LAK on r2SCAN geometries run on low-density a-InGaZnO₄ model with ρ = 5.24 g·cm⁻³, O atom (bonded to 2 In and 1 Zn at 2.00 to 2.05 Å), defect-free, quenched sample 2 (remark: such values missed their lab check; a learned potential made the glass) finished: quadrupole coupling C_Q of ¹⁷O = 4.35 MHz